Crystal; Space group; System; Method; Remark; WF [eV]
Ti2GaN; P63/mmc; (10-10) surface, 7.7 Å film; r2SCAN; -; 4.0
tin arsenide; -; film, in (100) orientation,, ~8 Å thick, outermost Sn replaced by Pb; r2SCAN; -; 4.2
CaCdPb; P-62m; (10-10) surface, 13.3 Å film; r2SCAN; -; 3.1
GaCuHfSc (110) surface; F-43m; 4.6 Å thin film; PBEsol; -; 3.6
Zn5Ag4 (100) surface; I4/mmm; 8.2 Å thin film; PBEsol; -; 4.2
CuGe2As3; Cc; (010) surface, 17.8 Å film; PBEsol; doubtful; 4.6
Zn2IrTi (110) surface; F-43m; 10.8 Å thin film; PBEsol; doubtful: the cell's symmetry or starting geometry may have kept it from a lower structure; 4.5
Cu2Pt3 (0001) surface; R-3m; 10.8 Å thin film; HSE06; doubtful; 5.8